Computed values

rev-vdW-DF2 predicts that an ordered monolayer of the phosphonic acid C12H24F3O3P (R-PO(OH)2 → RPO3H* + ½ H2, R = 12,12,12-trifluorododecyl) on bare TiN(100) surface (2-molecule cell, 4.48 molecules/nm²) (remark: this kind of calculation missed its lab check; such tilts were far too large) has a mean tilt of the tails from the surface normal of 38.5 degrees.
rev-vdW-DF2 predicts that an ordered monolayer of the phosphonic acid C8H19O3P (R-PO(OH)2 → RPO3* + H2, R = octyl) on bare Rh(111) (4.6 molecules per nm², 2 per cell) (remark: this kind of calculation missed its lab check; such tilts were far too large) has a mean tilt of the tails from the surface normal of 36 degrees.